Computed values

- NiZnAl4 (space group I422), Ag_Zn, 1 in 4: optB88-vdW (remark: doubtful: it includes the strain energy of another functional's geometry) substitution energy 0.46 eV
- ordered In0.5Al0.5N (space group I-42d), (110) facet, 5.0 Å film: GGA-PBEsol surface energy 1.96 J/m²
- HfTiN2 (space group Pmmn): r²SCAN+D3(BJ)-ATM density of states within about 0.2 eV of the Fermi level 0.320 states/eV per atom
- ordered Zr0.5Ti0.5N (space group P-6m2), (11-20) facet, 4.6 Å film: GGA-PBEsol density of states within about 0.2 eV of the Fermi level 0.675 states/eV per atom